r²SCAN+D4 run on SrThCl6 [R-3], sheared by +0.75% between the [11-20] and [0001] axes finished: low-frequency dielectric constant = 7
HSE06 run on K2BaSnI6 [R3], +0.8% uniaxial strain along [11-20] finished: atomic volume = 50 Å^3/atom
HSE06 run on ZrCr2SiC4 [P3m1] finished: D(E) averaged from about 0.2 eV below to about 0.2 eV above EF = 0.154 states/eV per atom, Voigt–Reuss–Hill shear modulus = 34.18 GPa, modulus of elasticity (Hill average) = 97.04 GPa, elastic constant C11 = 320.9 GPa, elastic constant C12 = 170.2 GPa, elastic constant C13 = 123.8 GPa
HSE06 run on MgCd2Zn2O5 [R3m], (10-10) biaxial strain, ε = -1% finished: calculated Eg^dir = 1.776 eV, E(ε) − E(0) = 1.510 meV/atom, mean in-plane normal stress in the tension-positive convention = -1.763 GPa
MS0 run on TiNb2Cr [P4/mmm] finished: D(E) averaged from about 0.2 eV below to about 0.2 eV above EF = 1.184 states/eV per atom, mean Fermi velocity ⟨vF⟩ = 3.837 10⁵ m/s
MS-PBEl run on Zr2RuRh [Fm-3m] finished: atomic volume = 17 Å^3/atom
revTPSS run on BaSi2 [P6/mmm], +0.5% [11-20] uniaxial strain finished: D(E) averaged from about 0.2 eV below to about 0.2 eV above EF = 0.569 states/eV per atom, mean Fermi velocity ⟨vF⟩ = 5.672 10⁵ m/s, E(ε) − E(0) = 0.045 meV/atom, uniaxial stress (tension positive) = 0.087 GPa
RS-DDH run on KLaPbF6 [P3] finished: calculated energy gap = 8.2 eV
HSE06 run on Cs5AuO2S [P4/mmm] finished: formation energy = -1.0 eV/atom
PBEsol+DMFT run on TiSn2Se6 [P-31m], fixed TiSn2S6 cell finished: largest local d moment surviving at long times in the paramagnet = 0.048 μB, maximum instantaneous local moment of a d shell = 1.435 μB, quasiparticle mass renormalization = 1.063
Hartree-Fock run on RbK5P2 [P3m1] finished: lowest optical phonon frequency at Γ (imaginary shown as negative) = 49.61 cm⁻¹
r2SCAN run on BaMg2Sb2 [Fddd] finished: Debye temperature from elastic wave velocities = 216.3 K